GGA-PBEsol predicts that an isolated Pt adatom on Ti(0001) under 1.5% biaxial compressive strain (remark: the program warned about an electronic state) has a d_min(adatom–Ti) at the saddle point of the lowest-energy hopping path of 2.41 Å, a vertical distance above the clean surface's outermost atom at the saddle of the minimum-barrier hop of 1.77 Å and an abs(μ_spin) on the adatom (Hirshfeld, easiest-hop saddle) of 0.01 Bohr magnetons.